Simulation summary

| crystal | symmetry | system | theory | remark | formation energy E_f [eV] |
|---|---|---|---|---|---|
| MgTa3Fe8 | Cm | neutral iron monovacancy (site 2 of 4), supercell size: 36 atoms, reference: pure elements | N12 | doubtful: it includes the strain energy of another functional's geometry | 2.59 |
| Cu2GeSeTe2 | Cmc2_1 | neutral selenium monovacancy, supercell size: 36 atoms, reference: pure elements | HSE06 hybrid DFT | doubtful: it includes the strain energy of another functional's geometry | 1.95 |
| Zr2S3 | C2/m | neutral Zr vacancy (site 3 of 3), 30-atom cell, S-rich | TM | doubtful: it includes the strain energy of another functional's geometry | -1.34 |
| ZrPd2Si2 | I4/mmm | neutral nitrogen interstitial, supercell size: 25 atoms, reference: pure elements | MS-PBEl | doubtful: it includes the strain energy of another functional's geometry | 0.81 |
| Ga3Al5N7As | Cm | neutral lithium interstitial, supercell size: 32 atoms, reference: pure elements | BLYP | doubtful: it includes the strain energy of another functional's geometry | 1.98 |
| Pt3NiCuAl7 | Amm2 | neutral Al vacancy (site 2 of 5), 24-atom cell, from the pure elements | PET-OMat-S (machine-learned potential) | - | 2.14 |
| Ge7S2Se3Te2 | Cm | neutral fluorine interstitial, supercell size: 42 atoms, reference: pure elements | HSE06 hybrid DFT | doubtful: it includes the strain energy of another functional's geometry | -2.22 |
| Cs3Au2I | P4/mmm | neutral gold monovacancy, supercell size: 24 atoms, reference: pure elements | MS-B86bl | doubtful: it includes the strain energy of another functional's geometry | 0.48 |
| TaWMo5 | I4mm | neutral molybdenum monovacancy (site 5 of 5), supercell size: 35 atoms, reference: pure elements | r2SCAN meta-GGA | - | 3.75 |
| CaLaRh2 | P4/mmm | neutral La-on-Ca antisite, 32-atom cell, from the pure elements | r²SCAN+SOC | doubtful: it includes the strain energy of another functional's geometry | -0.55 |
| RbTlBr3 | R-3 | neutral Tl vacancy (site 2 of 2), 40-atom cell, from the pure elements | PET-OMAD-S+D3(BJ) (machine-learned potential) | - | 1.30 |
| K2TaNbO6 | Imm2 | neutral O vacancy (site 1 of 3), 30-atom cell, from the pure elements | r²SCAN+D3(BJ) | doubtful: it includes the strain energy of another functional's geometry | 6.04 |
| FeSb2O6 | P4_2/mnm | neutral oxygen monovacancy (site 1 of 2), supercell size: 36 atoms, reference: pure elements | HSE06 hybrid DFT | doubtful: it includes the strain energy of another functional's geometry | 4.04 |
| Mg5ZnIn2 | C2/m | neutral Zn vacancy, 32-atom cell, from the pure elements | HSE06 hybrid DFT | doubtful: it includes the strain energy of another functional's geometry | 0.95 |
| Hf2ZrCr2N5 | R-3m | neutral hafnium-on-zirconium antisite, supercell size: 40 atoms, reference: pure elements | r2SCAN meta-GGA | - | 0.21 |
| Ba3ScTa2O9 | P-3m1 | neutral native oxygen interstitial, supercell size: 30 atoms, reference: pure elements | r2SCAN meta-GGA | - | -1.32 |
| Mg5GaSn | P4/mmm | neutral gallium-on-tin antisite, supercell size: 28 atoms, reference: pure elements | optB88-vdW | doubtful: it includes the strain energy of another functional's geometry | 0.11 |
| Ga4Al3As7 | Imm2 | neutral Al interstitial, 28-atom cell, from the pure elements | HSE06 hybrid DFT | doubtful: it includes the strain energy of another functional's geometry | 3.81 |
| Pb6SnSe4Te3 | Cm | neutral selenium-on-lead antisite (site 4 of 6), supercell size: 42 atoms, reference: pure elements | AM05 | doubtful: it includes the strain energy of another functional's geometry | 2.18 |
| RhCo2 | Fd-3m | neutral Rh vacancy, 24-atom cell, Co-rich | GGA-PBEsol | - | 2.76 |
| BaSrAg2Zn2 | P-3m1 | neutral Sr vacancy, 24-atom cell, from the pure elements | HSE06 hybrid DFT | doubtful: it includes the strain energy of another functional's geometry | 2.24 |
| Sc10Ga3Bi3 | P-62m | neutral bismuth-on-gallium antisite, supercell size: 32 atoms, reference: pure elements | SOGGA | doubtful: it includes the strain energy of another functional's geometry | -0.52 |
| HfSnTe4 | Cmc2_1 | neutral xenon interstitial, supercell size: 36 atoms, reference: pure elements | PET-MAD-S 1.6 (machine-learned potential) | doubtful: it includes the strain energy of another functional's geometry | 3.28 |
| ordered Mg0.25Hg0.75Te | Pmn2_1 | neutral magnesium monovacancy, supercell size: 32 atoms, reference: pure elements | r2SCAN meta-GGA | - | 3.35 |
| BaAuIn2Ge | I4mm | neutral indium monovacancy, supercell size: 25 atoms, reference: pure elements | BEEF-vdW | doubtful: it includes the strain energy of another functional's geometry | 0.47 |
| ZrPtSi2 | P2_1/m | neutral native silicon interstitial, supercell size: 32 atoms, reference: pure elements | r2SCAN meta-GGA | - | 3.86 |
| TiNiSi4 | C2/m | neutral nickel monovacancy, supercell size: 36 atoms, reference: pure elements | rev-vdW-DF2 | doubtful: it includes the strain energy of another functional's geometry | 1.93 |
| Cd5ZnS2Se4 | Cm | neutral native zinc interstitial, supercell size: 36 atoms, reference: pure elements | HSE06 hybrid DFT | doubtful: it includes the strain energy of another functional's geometry | 2.25 |
| Ti3Pd5 | Ibam | neutral titanium monovacancy (next to 10 Pd and 2 Ti), supercell size: 32 atoms, chemical potential limit: Pd-rich | GGA-PBEsol | doubtful: it relaxed to a cell whose proportions differ from the given one's by over 8% | 0.97 |
| MoCuAl2 | Cmmm | neutral molybdenum monovacancy, supercell size: 32 atoms, reference: pure elements | r²SCAN+rVV10 | - | 1.37 |
| Sc2CoGa | Fm-3m | neutral scandium-on-gallium antisite, supercell size: 32 atoms, reference: pure elements | r2SCAN meta-GGA | not the ground state | 3.03 |
| CsRbCd2P2 | P-3m1 | neutral cesium-on-rubidium antisite, supercell size: 24 atoms, reference: pure elements | DFT-LDA | doubtful: it includes the strain energy of another functional's geometry | -0.05 |